Simulation summary

crystal; symmetry; functional; reflectance trough wavelength [nm]; reflectance at the local minimum of the reflection spectrum [%]
NiZn2Al; Pmmn, orthorhombic; r²SCAN; 750; 43
Y2MgZn3Ga4; P-4m2, tetragonal; r²SCAN; 480; 55
LaNi2Sn2; I4/mmm, tetragonal; r²SCAN; 430; 34
La3RhIrPtSn3; P-6, hexagonal; r²SCAN; 470; 45
Ba2AuIn; P2_1/m, monoclinic; r²SCAN; 420; 31
Cr3Rh2Ir3; Immm, orthorhombic; r²SCAN; 520; 62
LaMgCuSi2; I-4m2, tetragonal; r²SCAN; 690; 47
MgPtCu4; F-43m, cubic; r²SCAN; 410; 60